Crystal  Case  Method  Remark  Average Bader charge of 2 Hf atoms 2.1 Å from the defect center [e]  Bader charge on a single Hf atom at 2.2 Å from the defect centre [e]  Bader charge on a single O atom at 2.4 Å from the defect centre [e]  Bader charge on a single O atom at 2.5 Å from the defect centre [e]  Average Bader charge of 3 O atoms 2.7 Å from the defect center [e]  Bader charge on a single O atom at 2.8 Å from the defect centre [e]
monoclinic hafnium(IV) oxide  O monovacancy paired with H at an interstitial site, charge +1, on the O site with 3 Hf at 2.04 to 2.14 Å  DFT-r2SCAN  the H fills the vacancy  2.60  2.61  -1.36  -1.30  -1.30  -1.30